Within DFT-r2SCAN, WNi8 (I4/mmm) is found to have a ΔE_f of -0.01 eV atom⁻¹.
Within PET-OMAD-S (machine-learned potential), ordered Hg0.4Zn0.6Te (R3m) is found to have a ΔE_f of -0.28 eV atom⁻¹.
Within DFT-PBEsol, Al2BiSbO8 (Cmmm) is found to have a ΔE_f of -1.99 eV atom⁻¹.
CaVGe3 (P6_3/mmc) was studied in DFT-PBEsol, where its ΔE_f equals -0.43 eV atom⁻¹.
Ca2Zn3Al (Cm) was studied in DFT-HSE06 (remark: doubtful: it includes the strain energy of another functional's geometry), where its ΔE_f equals -0.28 eV atom⁻¹.
Within PET-OMat-S (machine-learned potential), CaPb4Te2Se3 (Cm) is found to have a ΔE_f of -0.76 eV atom⁻¹.
Within vdW-DF3-opt2, HgPF6Br (P1) (remark: doubtful: it includes the strain energy of another functional's geometry) is found to have a ΔE_f of -2.10 eV atom⁻¹.
CoIn8 (P-62m) was studied in DFT-PBEsol, where its ΔE_f equals 0.03 eV atom⁻¹.
CaY2Zn2 (P4/mbm) was studied in DFT-r2SCAN, where its ΔE_f equals -0.24 eV atom⁻¹.
Within DFT-HSE06, Ni6Au2Sn4BiSb (P1) is found to have a ΔE_f of -0.16 eV atom⁻¹.
Within DFT (LDA), Ti2Pt3Zn (C2/m) (remark: doubtful: it includes the strain energy of another functional's geometry) is found to have a ΔE_f of -0.87 eV atom⁻¹.
In6As5P (P31m) was studied in DFT-PBEsol, where its ΔE_f equals -0.19 eV atom⁻¹.
Within DFT-r2SCAN, CaRu2S4O2 (C2) (remark: doubtful: it includes the strain energy of another functional's geometry) is found to have a ΔE_f of -0.88 eV atom⁻¹.
Within DFT (LDA), Ta4Re2MoIr (Pmmm) is found to have a ΔE_f of -0.39 eV atom⁻¹.
Fe3Ga2SiGe3 (Cmcm) was studied in DFT-r2SCAN, where its ΔE_f equals 0.08 eV atom⁻¹.
VCr3Fe5 (Imm2) was studied in MACE-MPA-0 (machine-learned potential), where its ΔE_f equals 0.04 eV atom⁻¹.
NiAg2Cu4 (I4mm) was studied in r²SCAN+rVV10, where its ΔE_f equals 0.08 eV atom⁻¹.
Sc6IrTeSe (P-62c) was studied in BEEF-vdW, where its ΔE_f equals -0.84 eV atom⁻¹.
BaAuSn3 (I4mm) was studied in DFT (LDA) (remark: doubtful: it includes the strain energy of another functional's geometry), where its ΔE_f equals -0.57 eV atom⁻¹.
Ag2Cr2SnS6 (C2/m) was studied in MACE-MPA-0 (machine-learned potential), where its ΔE_f equals -0.45 eV atom⁻¹.
Sc2V2GeSi (P4mm) was studied in DFT-PBEsol, where its ΔE_f equals -0.67 eV atom⁻¹.
ScRhCuSi2 (I-4m2) was studied in AM05 (remark: doubtful: it includes the strain energy of another functional's geometry), where its ΔE_f equals -0.78 eV atom⁻¹.
Within MACE-MPA-0 (machine-learned potential), ordered Hg0.5Zn0.5Se (I-42d) is found to have a ΔE_f of -0.46 eV atom⁻¹.
Pd2AuTe6 (P-31m) was studied in PET-OMAD-S (machine-learned potential), where its ΔE_f equals -0.26 eV atom⁻¹.
Within MS-PBEl, Pd3Ag4 (Immm) (remark: doubtful: it includes the strain energy of another functional's geometry) is found to have a ΔE_f of -0.03 eV atom⁻¹.
Within DFT-PBEsol, Cd2SnS2Se (P3m1) is found to have a ΔE_f of -0.51 eV atom⁻¹.
Within PET-OMat-S+D3(BJ) (machine-learned potential), GaAl4N5 (I-4) is found to have a ΔE_f of -1.35 eV atom⁻¹.
Within PET-OMat-S (machine-learned potential), TaNb3S8 (R3m) (remark: doubtful: it includes the strain energy of another functional's geometry) is found to have a ΔE_f of -1.02 eV atom⁻¹.
Within BLYP, TiRuIr2O8 (Imm2) is found to have a ΔE_f of -1.64 eV atom⁻¹.
Zr8Cu (I4/mmm) was studied in DFT (LDA) (remark: doubtful: it includes the strain energy of another functional's geometry), where its ΔE_f equals 0.07 eV atom⁻¹.
Within SevenNet-0 (machine-learned potential), Hf3Zr2C2N3 (R3m) is found to have a ΔE_f of -1.48 eV atom⁻¹.
Within r²SCAN+rVV10, a 2D sheet of GeSeTe (Pmm2) (1 layer) (remark: doubtful: it includes the strain energy of another functional's geometry) is found to have a ΔE_f of 0.01 eV atom⁻¹.